First-principles data

When a nearest-neighbor O_i–O_i pair in m-ZrO2 (charge -2, atom: O with 1 O at 1.44 Å and 4 Zr at 2.09 to 2.74 Å, part of the defect) is calculated with r²SCAN, the ground-state Bader charge of O is -0.68 e.